DFT results

* Li2AgZrF8 (I-4, No. 82): HSE06 magnitude of the largest Ag magnetic moment within atomic spheres 0.68 μ_B
* Hg2CrPaO6 (R-3, No. 148): HSE06 magnitude of the largest Cr magnetic moment within atomic spheres 2.47 μ_B
* Na2MnCl6 (R-3, No. 148): HSE06 magnitude of the largest Mn magnetic moment within atomic spheres 3.20 μ_B
* V2P5O16 (P2/c): HSE06 magnitude of the largest V magnetic moment within atomic spheres 1.19 μ_B
* Na2SrMnV2O8 (P2_1/c, No. 14): HSE06 magnitude of the largest Mn magnetic moment within atomic spheres 4.19 μ_B
* CsAg2CeCl6 (R-3, No. 148): HSE06 magnitude of the largest Ce magnetic moment within atomic spheres 0.98 μ_B
* BaFeBr4 (I4_122, No. 98): HSE06 magnitude of the largest Fe magnetic moment within atomic spheres 3.55 μ_B
* perovskite dysprosium ferrite: HSE06 (remark: 4f moments left out) magnitude of the largest Fe magnetic moment within atomic spheres 3.98 μ_B
* CsCuVCl6 (C2, No. 5): HSE06 magnitude of the largest V magnetic moment within atomic spheres 1.73 μ_B, magnitude of the largest Cu magnetic moment within atomic spheres 0.66 μ_B
* CsCaMnCl6 (C2, No. 5): HSE06 magnitude of the largest Mn magnetic moment within atomic spheres 3.75 μ_B
* PbOsO3 (Fd-3m, No. 227): HSE06 magnitude of the largest Os magnetic moment within atomic spheres 1.07 μ_B
* ordered Na2.5Li0.5NiCO7P (Pm, No. 6): HSE06 magnitude of the largest Ni magnetic moment within atomic spheres 1.72 μ_B